First-principles data

| compound | space group | system | method | result |
|---|---|---|---|---|
| BaSrTa$_2$N$_2$S$_4$ | I4mm, tetragonal | - | DFT-PBEsol | lowest ω$_{opt}$(Γ) (< 0 if imaginary) -81.76 cm^-1 |
| Hf3Cu2 | I4/mmm | at 4 GPa | DFT-HSE06 | lowest ω$_{opt}$(Γ) (< 0 if imaginary) 87.41 cm^-1 |
| GdOF | P4/nmm, tetragonal | - | DFT-PBEsol | lowest ω$_{opt}$(Γ) (< 0 if imaginary) 88.55 cm^-1 |
| Hg4ZnS5 | I-4m2 | +1% uniaxial strain along [100], other dimensions held | PET-OMAD-S (machine-learned potential) | lowest ω$_{opt}$(Γ) (< 0 if imaginary) 17.14 cm^-1 |
| CuGa$_3$P$_2$Te$_2$ | P-4m2, tetragonal | - | AM05 | lowest ω$_{opt}$(Γ) (< 0 if imaginary) 51.44 cm^-1 |
| MgHgSn$_2$As$_3$P | P1, triclinic | +2.25% biaxial strain in the (001) plane, other dimensions held | DFT-r2SCAN | lowest ω$_{opt}$(Γ) (< 0 if imaginary) 41.53 cm^-1 |
| Ag2Zn2In2TeSe5 | P1 | - | PET-OMat-S (machine-learned potential) | lowest ω$_{opt}$(Γ) (< 0 if imaginary) 30.14 cm^-1 |
| LiZnBO$_3$ | P-1, triclinic | - | DFT-PBEsol | lowest ω$_{opt}$(Γ) (< 0 if imaginary) 73.30 cm^-1; mean clamped-ion dielectric constant 3.118; static refractive index n(0) averaged over directions 1.766 |
| CsAg$_2$YCl$_6$ | R-3, rhombohedral | - | SevenNet-l3i5 (machine-learned potential) | lowest ω$_{opt}$(Γ) (< 0 if imaginary) 28.74 cm^-1 |
| Ca2AsPS6 | R3 | -0.5% biaxial strain in the (0001) plane | rVV10 | lowest ω$_{opt}$(Γ) (< 0 if imaginary) 42.00 cm^-1 |
| CaFe$_2$Si$_2$ | I4/mmm, tetragonal | +2% uniaxial strain along [100] | PET-OMat-S (machine-learned potential) | lowest ω$_{opt}$(Γ) (< 0 if imaginary) 188.5 cm^-1 |
| Tl3InP2Sb2 | C2 | - | DFT-PBEsol | lowest ω$_{opt}$(Γ) (< 0 if imaginary) 27.36 cm^-1 |